## HfNbCN [P4mm, tetragonal], P incorporated on the N sublattice (site 1 of 4), 12.5% P substitution
r²SCAN results
N(E) within ~0.4 eV of EF: 0.335 states/eV per atom

## Sc3HfAl8 [Cm, monoclinic], neutral vacancy on the Al sublattice (site 2 of 4), 36-atom host supercell
HSE06 results
N(E) within ~0.4 eV of EF: 0.440 states/eV per atom

## SrNi2Si2N [I4/mmm, tetragonal]
r²SCAN+rVV10 results
N(E) within ~0.4 eV of EF: 0.339 states/eV per atom

## ZnGaSnSb3 [Imm2, orthorhombic], neutral Sn-on-Ga antisite, 30-atom host supercell
PBEsol results
remark: doubtful
N(E) within ~0.4 eV of EF: 0.156 states/eV per atom

## RuRhNi2Al4 [P4/mmm, tetragonal], Ag incorporated on the Ru sublattice, 1 in every 4 substituted
r²SCAN results
N(E) within ~0.4 eV of EF: 0.431 states/eV per atom

## A15 V3Pt, Pd incorporated on the vanadium sublattice, 1 in every 24 substituted
PBEsol results
N(E) within ~0.4 eV of EF: 1.147 states/eV per atom

## TaW4Mo3 [Pmmm, orthorhombic]
PBEsol results
N(E) within ~0.4 eV of EF: 0.458 states/eV per atom

## Ni3CuAl4 [Pmmm, orthorhombic]
r²SCAN results
N(E) within ~0.4 eV of EF: 0.328 states/eV per atom

## VPd2Zn [P4/mmm, tetragonal], neutral vacancy on the vanadium sublattice, 32-atom host supercell
HSE06 results
N(E) within ~0.4 eV of EF: 0.477 states/eV per atom

## TaV2Ga [P4/mmm, tetragonal]
HSE06 results
N(E) within ~0.4 eV of EF: 0.579 states/eV per atom

## Ti3Ag3S8 [R-3m], neutral Ti-on-Ag antisite (4-fold site), 28-atom cell
GAM results
N(E) within ~0.4 eV of EF: 0.503 states/eV per atom

## HfZr3NbN5 [I4mm]
r²SCAN+SOC results
remark: doubtful
N(E) within ~0.4 eV of EF: 0.343 states/eV per atom

## Ta2Ir6B [Fm-3m, cubic], Hf incorporated on the Ta sublattice, 1 in every 8 substituted
PBEsol results
N(E) within ~0.4 eV of EF: 0.470 states/eV per atom

## Ir3B2 [Fdd2, orthorhombic], neutral Ir-on-B antisite, 30-atom host supercell
HSE06 results
N(E) within ~0.4 eV of EF: 0.353 states/eV per atom

## LaNiBi [P6_3/mmc, hexagonal], In incorporated on the Bi sublattice, 1 in every 12 substituted
HSE06 results
N(E) within ~0.4 eV of EF: 0.286 states/eV per atom

## WRh8 [I4/mmm, tetragonal]
r²SCAN+rVV10 results
N(E) within ~0.4 eV of EF: 0.956 states/eV per atom